Compound & Space group & Case & Method & Remark & Result & measured \\
\hline
Zn2SSe & P3m1 & +0.75% biaxial strain in the (0001) plane & LDA & - & hole mass (harmonic mean over directions) 0.314 m_e; energy relative to the unstrained cell 0.947 meV/atom; mean in-plane stress, positive in tension 1.145 GPa & - \\
Pb2HfSnO6 & Pmm2 & - & r²SCAN & - & hole mass (harmonic mean over directions) 0.655 m_e & - \\
Al$_2$SeS & - & sheet, +3% in-plane biaxial strain & revPBE & doubtful & hole mass (harmonic mean over directions) 2.467 m_e & - \\
CdZnMo2O8 & P2 & -0.8% biaxial strain in the (100) plane & PBE & doubtful & hole mass (harmonic mean over directions) 1.098 m_e & - \\
Al$_3$In$_4$P$_3$As$_4$ & R3m & +1% biaxial strain parallel to (0001) & PBE & doubtful: the gap is so narrow that the bands may be inverted & hole mass (harmonic mean over directions) 0.096 m_e & - \\
rocksalt lead selenide & Fm$\bar{3}$m & at 1 GPa & PBEsol & doubtful: the gap is so narrow that the bands may be inverted & hole mass (harmonic mean over directions) 0.092 m_e & PbSe (Fm-3m) at ambient pressure: hole mass = 0.34 m_e (300 K) \\
InCuLa$_4$O$_8$ & C2/m & - & revPBE+D3(BJ) & doubtful: the gap is so narrow that the bands may be inverted & hole mass (harmonic mean over directions) 1.094 m_e & - \\
RbYOSe & Pmm2 & - & r²SCAN & doubtful & hole mass (harmonic mean over directions) 0.663 m_e & - \\
AlGa$_2$YN$_4$ & P$\bar{4}$2m & - & optB88-vdW & - & hole mass (harmonic mean over directions) 1.231 m_e & - \\
Sc$_2$GeHfO$_7$ & Cm & +1% biaxial strain parallel to (001) & PBE & - & hole mass (harmonic mean over directions) 3.240 m_e; energy relative to the unstrained cell 1.651 meV/atom; mean in-plane stress, positive in tension 2.096 GPa & - \\
SnSi$_4$C$_5$ & P3m1 & +1% uniaxial deformation along [1$\bar{1}$00] & PBEsol & - & hole mass (harmonic mean over directions) 0.607 m_e; energy relative to the unstrained cell 1.269 meV/atom; uniaxial stress, positive in tension 3.739 GPa & - \\
germania & P6$_2$22 & at the lattice parameters of TiO$_2$ & r²SCAN+D3(BJ) & doubtful & hole mass (harmonic mean over directions) 4.391 m_e & - \\
21R-silicon carbide & - & +0.5% biaxial strain parallel to (11$\bar{2}$0) & GFN1-xTB (tight binding) & - & hole mass (harmonic mean over directions) 0.881 m_e; energy relative to the unstrained cell 0.790 meV/atom; mean in-plane stress, positive in tension 2.231 GPa & unstrained SiC (4H, P63mc): hole mass = 1 m_e (300 K) \\
titanium dioxide & P3$_2$21 & -0.8% uniaxial deformation along [1$\bar{1}$00] & r²SCAN & doubtful & hole mass (harmonic mean over directions) 1.732 m_e & unstrained TiO2 (anatase, I41/amd): hole mass = 0.8 m_e (298 K) \\
CsGeI$_2$Br & Pmmm & -1% biaxial strain parallel to (001) & PBE & - & hole mass (harmonic mean over directions) 0.338 m_e; energy relative to the unstrained cell 0.985 meV/atom; mean in-plane stress, positive in tension -0.394 GPa & - \\
ZrO2 & P42/nmc & +3.38% shear strain between [110] and [001] & GLLB-SC & doubtful & hole mass (harmonic mean over directions) 1.797 m_e & - \\
ordered InGa$_{0.5}$Al$_{0.5}$O$_3$ & No. 8 & - & PBEsol & doubtful & hole mass (harmonic mean over directions) 2.086 m_e & - \\
ZrHfSn$_2$O$_6$ & P4/mmm & - & r²SCAN & doubtful & hole mass (harmonic mean over directions) 0.419 m_e & - \\
Sr2HfTiO6 & Pmm2 & - & PBEsol & doubtful & hole mass (harmonic mean over directions) 1.313 m_e & - \\
Sn3Zr2TiO9 & Amm2 & - & r²SCAN+rVV10 & - & hole mass (harmonic mean over directions) 0.531 m_e & - \\
GaPSe$_4$ & I$\bar{4}$ & -1.2% biaxial strain parallel to (001) & PBE & - & hole mass (harmonic mean over directions) 0.706 m_e; energy relative to the unstrained cell 0.500 meV/atom; mean in-plane stress, positive in tension -0.199 GPa & - \\
GaIn$_2$Sb$_3$Te$_9$ & - & sheet & GLLB-SC & - & hole mass (harmonic mean over directions) 0.287 m_e & - \\
CdMg$_3$Ge$_4$O$_8$ & Pm & - & LDA & - & hole mass (harmonic mean over directions) 1.795 m_e & - \\
Hf3Se2S4 & P-1 & - & r²SCAN+D3(BJ) & - & hole mass (harmonic mean over directions) 0.748 m_e & - \\